DFT-r2SCAN predicts that orthorhombic SmCo2RuB2(111) surface (Cmmm, no. 65) has a work function of 3.94 eV.
r2SCAN+U, scaled to measurement predicts that KAg$_{3}$Zn$_{2}$Cl$_{8}$ (P$\bar{4}$3m) has a r2SCAN+U-derived photon energy of Mn(II) emission of 2.49 eV.